Simulation summary

Task: estimate the r2SCAN on HSE06 geometries result for C on O's site in hexagonal La2O3 (space group P-3m1) (charge 0, spin 1, on the O site with 6 La at a mean 2.73 Å, about C2h symmetry, nucleus: O with 4 La at 2.36 to 2.43 Å, 4.6 Å from the atom with the most spin, mean of 4 alike) (remark: in a test radical the isotropic part was over 25% off the all-electron value).
Answer: isotropic part of the ¹⁷O hyperfine tensor -0.54 MHz and electron–nuclear dipolar coupling constant T for ¹⁷O (A∥ = A_iso + 2T) -0.29 MHz

Q: What does r2SCAN on HSE06 geometries give for an In_Hf center in ferroelectric orthorhombic HfO₂ (charge 0, spin 1/2, about C1 symmetry, nucleus: O with 1 In at 2.07 Å and 2 Hf at 2.08 to 2.14 Å, 2.91 Å from the atom with the most spin) (remark: a lower, rearranged state exists; the electron may be partly the host's own; in a test radical the isotropic part was over 25% off the all-electron value)?
A: The isotropic part of the ¹⁷O hyperfine tensor is -5.90 MHz and the electron–nuclear dipolar coupling constant T for ¹⁷O (A∥ = A_iso + 2T) is -6.23 MHz.

Task: estimate the DFT-HSE06 result for a Re_Ti center in rutile TiO₂ (charge 0, spin 3/2, about D2h symmetry, nucleus: O with 2 Ti at 1.95 Å and 1 Re at 2.00 Å, 2.0 Å from the atom with the most spin, mean of 4 alike).
Answer: isotropic part of the ¹⁷O hyperfine tensor 0.39 MHz, electron–nuclear dipolar coupling constant T for ¹⁷O (A∥ = A_iso + 2T) 2.35 MHz, spin density integrated over the atom's Voronoi cell 0.095 electrons and site-projected net spin of p character (PAW sphere) 0.036 electrons

Task: estimate the DD-PBE0 on HSE06 geometries result for a Ni_Zr center in m-ZrO₂ (charge -2, spin 1, about C1 symmetry, nucleus: O with 3 Zr at 2.11 to 2.21 Å and 1 Ni at 2.21 Å, 2.21 Å from the atom with the most spin).
Answer: isotropic part of the ¹⁷O hyperfine tensor -15.4 MHz, electron–nuclear dipolar coupling constant T for ¹⁷O (A∥ = A_iso + 2T) -3.08 MHz, nuclear quadrupole coupling constant of ¹⁷O -1.29 MHz and spin density integrated over the atom's Voronoi cell 0.029 electrons

Q: What does DD-PBE0 on HSE06 geometries give for Zr on Si's site next to interstitial K in alpha-quartz SiO2 (space group P3221) (charge 0, spin 1/2, about C1 symmetry, nucleus: O with 1 Si at 1.58 Å and 1 Zr at 1.98 Å, 1.98 Å from the atom with the most spin) (remark: this charge is never the stable one)?
A: The isotropic part of the ¹⁷O hyperfine tensor is 0.75 MHz, the electron–nuclear dipolar coupling constant T for ¹⁷O (A∥ = A_iso + 2T) is -2.57 MHz, the nuclear quadrupole coupling constant of ¹⁷O is -2.97 MHz and the spin density integrated over the atom's Voronoi cell is 0.044 electrons.

Task: estimate the DD-PBE0 on HSE06 geometries result for N on O's site next to Sn on In's site in bixbyite In2O3 (space group Ia-3) (charge +1, spin 1/2, on the In site with 6 O at a mean 2.18 Å, about C1 symmetry, nucleus: O with 4 In at 2.16 to 2.23 Å, 2.81 Å from the atom with the most spin).
Answer: isotropic part of the ¹⁷O hyperfine tensor -12.0 MHz, electron–nuclear dipolar coupling constant T for ¹⁷O (A∥ = A_iso + 2T) -8.15 MHz, nuclear quadrupole coupling constant of ¹⁷O 0.96 MHz and spin density integrated over the atom's Voronoi cell 0.045 electrons

Task: estimate the PBEsol on HSE06 geometries result for Sc on Mg's site next to a vacancy of O in MgO (space group Fm-3m) (charge 0, spin 1/2, about C2v symmetry, nucleus: O with 5 Mg at 2.03 to 2.14 Å and 1 Sc at 2.21 Å, 2.21 Å from the atom with the most spin, mean of 2 alike).
Answer: isotropic part of the ¹⁷O hyperfine tensor -6.76 MHz, electron–nuclear dipolar coupling constant T for ¹⁷O (A∥ = A_iso + 2T) -5.77 MHz, nuclear quadrupole coupling constant of ¹⁷O -0.70 MHz and spin density integrated over the atom's Voronoi cell 0.047 electrons

Task: estimate the PBEsol on HSE06 geometries result for Ru on Ge's site in rutile GeO2 (space group P42/mnm) (charge +1, spin 3/2, about D2h symmetry, nucleus: O with 3 Ge at 1.88 to 1.91 Å, 3.92 Å from the atom with the most spin, mean of 8 alike) (remark: not a gapped ground state in this method).
Answer: isotropic part of the ¹⁷O hyperfine tensor -0.58 MHz, electron–nuclear dipolar coupling constant T for ¹⁷O (A∥ = A_iso + 2T) -0.46 MHz, nuclear quadrupole coupling constant of ¹⁷O 7.75 MHz and spin density integrated over the atom's Voronoi cell 0.006 electrons